Simulation summary

Cu2HfTeSeS (C2/m) / DFT-HSE06 / computed least direct gap 1.07 eV / computed band gap with spin-orbit coupling 0.70 eV / computed least direct gap with spin-orbit coupling 0.99 eV
BaHfBr6 (C2/m) / DFT-HSE06 / computed least direct gap 4.19 eV / computed band gap with spin-orbit coupling 3.87 eV / computed least direct gap with spin-orbit coupling 4.13 eV
Rb2Rh2NpS6 (C2/m) / DFT-HSE06 / computed least direct gap 2.25 eV
RbWOBr4 (C2/m, monoclinic) / DFT-HSE06 / computed least direct gap 1.21 eV
K2Cd2TeO6 (C2/m, monoclinic) / DFT-HSE06 / computed least direct gap 3.40 eV / computed band gap with spin-orbit coupling 3.36 eV / computed least direct gap with spin-orbit coupling 3.40 eV
C6H6B2O4F2 (P-1, triclinic) / DFT-HSE06 / computed least direct gap 3.84 eV / computed band gap with spin-orbit coupling 3.84 eV
La3EuHf4O14 (R-3m) / DFT-HSE06 / computed least direct gap 2.95 eV
KTl3Br4 (Cmmm, orthorhombic) / DFT-HSE06 / computed least direct gap 2.93 eV / computed band gap with spin-orbit coupling 2.59 eV / computed least direct gap with spin-orbit coupling 2.60 eV
CuSbOS (P4/nmm) / DFT-HSE06 / computed least direct gap 1.46 eV / computed band gap with spin-orbit coupling 1.00 eV / computed least direct gap with spin-orbit coupling 1.41 eV
BaAl2(P2O7)2 (P-1) / GW (G0W0 from r²SCAN) / computed least direct gap 9.20 eV / quasiparticle weight at valence top 0.82 / quasiparticle weight at conduction bottom 0.88 / computed band gap with spin-orbit coupling 9.12 eV / computed least direct gap with spin-orbit coupling 9.21 eV
Ra2PbCeO6 (R-3, rhombohedral) / DFT-HSE06 / computed least direct gap 3.67 eV / computed band gap with spin-orbit coupling 3.55 eV / computed least direct gap with spin-orbit coupling 3.55 eV
C6H7N3O2 (P21/c, monoclinic) / DFT-HSE06 / computed least direct gap 2.82 eV / computed band gap with spin-orbit coupling 2.77 eV